r2SCAN with HSE06 band edges run on cubic Sc2O3, F_i (remark: a lower state may be missing; a further charge may be stable) finished: lowest stable charge = -1 e
HSE06 ΔSCF on r2SCAN+rVV10 geometries run on clean InAs(110), surface As atom (bonded to H and 3 In; 0.4 Å below the adsorbate-free surface's top heavy atom) beside the adsorbed product of the step MeOH → OMe* + H* (MeOH dissociates at a bond to H), adsorbed at an areal density of 0.64/nm² (remark: its lab check passed, but had no case like this; the product may have lower forms) finished: core-level As 3d5/2 binding-energy shift (relative to the substrate's own line) = 0.62 eV
r2SCAN molecular dynamics run on fluorinated monoclinic HfO2(-111) surface with 18.3 F atoms per nm², one impact of a neutral 25 eV Ar atom, incidence at 30° to the normal, projectile path 1.02 Å from F raised 1.2 Å above the top and 1.97 Å from F raised 1.0 Å above the top, 0 K slab, depths from the highest atom of the host, negative above it (remark: the total energy wasn't well conserved; one trajectory, not a mean) finished: kinetic energy of the projectile (at 33.1 fs) = 11.61 eV, kinetic energy of the projectile (at 43.4 fs) = 5.44 eV, kinetic energy of the projectile (at 79.5 fs) = 2.82 eV, kinetic energy of the projectile (at 95.4 fs) = 3.07 eV, kinetic energy of the projectile (at 112 fs) = 3.29 eV, kinetic energy of the projectile (at 145.5 fs) = 3.36 eV
DD-r2SCAN run on wurtzite GaN (P63mc), Be on Ga's site next to Zn on Ga's site, in its lowest form at each charge (remark: the pair may not be bound; not checked against measurements) finished: lowest principal value of the elastic dipole (positive if it expands the crystal) (charge -2, Fermi level at the valence band top) = -7.6 eV, middle principal value of the elastic dipole (positive if it expands the crystal) (charge -2, Fermi level at the valence band top) = -6.8 eV, highest principal value of the elastic dipole (positive if it expands the crystal) (charge -2, Fermi level at the valence band top) = -1.6 eV
r2SCAN on HSE06 geometries run on HfZrO4 (Pc), Ti on Hf's site next to interstitial H, polar orthorhombic phase, Hf and Zr in alternate (001) planes, charge -3, spin 1, about C1 symmetry, nucleus: Hf with 7 O at 2.06 to 2.23 Å, 3.47 Å from the atom with the most spin finished: net spin on the atom (in its Voronoi cell) = 0.009 electrons
DFT (PBEsol) run on rock salt Al0.67Sc0.33N with As on 8.33% of the anion sites, fully relaxed, single Al32Sc16N44As4 SQS (remark: the same calculation in r2SCAN+rVV10 missed its lab check) finished: energy relative to the wurtzite phase = 160.0 meV per formula unit
r2SCAN+rVV10 run on GeS2 (amorphous), one CH4 molecule, static, min.-energy site, 1 cell, d(center–nearest atom) = 3.28 Å in pristine glass, min. contact d(H···S) = 2.98 Å (remark: a learned potential made the glass) finished: harmonic wavenumber of the guest with the glass held still (13th highest mode) = 140 cm-1, harmonic wavenumber of the guest with the glass held still (14th highest mode) = 100 cm-1, harmonic wavenumber of the guest with the glass held still (15th highest mode) = 90 cm-1
RPBE//r2SCAN+rVV10 run on amorphous Si3N4 surface terminated with 4.3 NH2 and 4.3 NH per nm², etch step (*N)Si(OH)3 + H2O(g) → *NH + Si(OH)4(g) (H2O breaking the last Si-N back bond, with a neighbouring group of the surface as the proton's relay; once the site has reacted with 2 H2O), at the Si atom initially coordinated to three O at 1.62, 1.64 and 1.64 Å and one N at 1.75 Å, breaking the 1.75 Å bond, 1.16 nm² supercell (remark: not checked against measurements; one patch of a glass that a learned potential made; one site of one small amorphous model; the surface is metastable, as it has a lower form) finished: adsorption energy before reaction (negative if bound) = -0.21 eV
ωB97X-D3(BJ) run on the gas-phase silylation ZnCl2 + Si2Cl6 → Zn(SiCl3)Cl + SiCl4 finished: Zn-Si distance (new bond in the first product) = 2.33 Å, Zn-Si Mayer bond order (new bond in the first product) = 0.90, Hirshfeld charge on the Zn in the first product = 0.45 e, Si-Cl distance (new bond in the second product) = 2.02 Å, Si-Cl Mayer bond order (new bond in the second product) = 1.25, Hirshfeld charge on the Si in the second product = 0.34 e
rev-vdW-DF2 run on elementary step *N2H4 → 2 *NH2 on Ir(111) in the presence of 2.9 preadsorbed PF3 species per nm², slab cell with a surface area of 1.03 nm² (remark: this method missed its lab check on clean surfaces' barriers; the barrier may be too low, as DFT didn't follow the whole path) finished: activation barrier from the adsorbed reactant = 0.31 eV, reverse activation barrier from the separately adsorbed products = 1.32 eV, energy of the transition state less that on the clean surface, both relative to the gas = 0.01 eV
DFT (r2SCAN) run on a-Ga2O3, O atom (bonded to 3 Ga; 2.94 Å from the defect) at an O vacancy (charge 0; the missing O was bonded to 3 Ga; nearest metals Ga at 1.6 Å, Ga at 1.7 Å, Ga at 1.8 Å, Ga at 3.2 Å and Ga at 3.4 Å) (remark: such values missed their lab check; a learned potential made the glass) finished: quadrupole coupling C_Q of ¹⁷O = 5.11 MHz, field-gradient asymmetry η = 0.33
HSE06 at r2SCAN's lattice run on Si2N2O (Cmc21), Al on Si's site next to a vacancy of O, charge -1, C1 symmetry, local vibrational mode: the 2nd highest of 2, mostly of atoms other than the defect's Al, in a phonon gap (remark: its lab check passed, but had no case like this) finished: harmonic wavenumber = 857 cm-1
HSE06 ΔSCF on r2SCAN+rVV10 geometries run on Al2O3 (amorphous, 7.2 surface F per nm²), surface O atom (bonded to 3 Al, and to Ga of the adsorbate; 2.0 Å below the adsorbate-free surface's top heavy atom) beside intact adsorbed GaEt3, adsorbed at an areal density of 0.90/nm² (remark: its lab check passed, but had no case like this; one small patch, and a learned potential made the glass; the surface is metastable, as it has a lower form; a bond of the surface opens) finished: core-level O 1s binding energy (from the vacuum level of the adsorbate-free surface, calibrated to one measured line) = 538.51 eV, core-level O 1s binding-energy shift (relative to the substrate's own line) = 0.79 eV
DFT (r2SCAN) run on a-InGaZnO (In:Ga:Zn = 1:4:1), In atom (bonded to 6 O; 3.35 Å from the defect) at interstitial H (charge -1; as a hydroxyl; nearest metals Ga at 2.2 Å, Ga at 2.7 Å, Ga at 2.7 Å, Ga at 2.8 Å and In at 3.0 Å) (remark: not checked against measurements; a learned potential made the glass; metals trap two of the electrons, and in HSE06 such forms are almost never as stable as charge +1; includes a lasting rearrangement of the glass; without the cell's charged background, about 0.2 eV higher per unit of positive charge; with the core hole its sign may differ) finished: initial-state In 1s binding-energy shift (relative to its element's mean in the defect-free film) = -0.13 eV, initial-state In 1s binding-energy shift (relative to the same atom without the defect) = 0.19 eV
HSE06 (partly with r2SCAN force constants) + T-matrix and Boltzmann transport run on zinc-blende GaAs (F-43m, cubic), Cl_i, q = +1, defect density 1×10²⁰ cm⁻³, RTA at 300 K, without phonon-carrier scattering (remark: the same calculation in r2SCAN missed its lab check on dopants that give free carriers; the defect's scattering is probably a little low; from a small supercell, whose images affect the defect strongly; rough, as an atom is too loosely held to be harmonic) finished: phonon frequency (below which 50% of the heat is carried) = 1.6 THz, phonon mean free path (below which 50% of the heat is carried) = 110 nm
r2SCAN ΔSCF run on a-InGaZnO (In:Ga:Zn = 1:3:6), O atom (neighbours Zn at 1.87 Å (which has 4 O), Zn at 1.97 Å (4 O), Zn at 2.03 Å (4 O), In at 2.23 Å (5 O); 3.72 Å from the defect) at an O vacancy (charge +2; the missing O was bonded to 1 In and 3 Zn; nearest metals Zn at 2.0 Å, Zn at 2.0 Å, In at 2.4 Å, Zn at 2.5 Å and Zn at 2.9 Å) (remark: not checked against measurements; a learned potential made the glass; without the cell's charged background, about 0.2 eV higher per unit of positive charge) finished: core-level O 1s binding-energy shift (relative to its element's mean in the defect-free film) = 0.09 eV